Simulation summary

GAM run on Cu2Pt3Ni3Fe4 (I4/mmm) (remark: doubtful: it includes the strain energy of another functional's geometry) finished: alloy formation enthalpy from the P4/mmm parent compounds Fe2Ni3Cu and Fe2Pt3Cu = -7.864 meV/atom